DFT results

We ran HSE06 on the (100) facet of Nb8Co (space group I4/mmm, tetragonal) (slab thickness = 14.4 Å) and found that its theoretical E_g is 0.0 eV. When Sc5In3N8 (space group Pmmm, orthorhombic) is calculated with HSE06, the theoretical maximum bandgap in the neighbourhood of the Fermi energy is 1.861 eV and the theoretical energy gap between occupied and unoccupied states is 1.861 eV.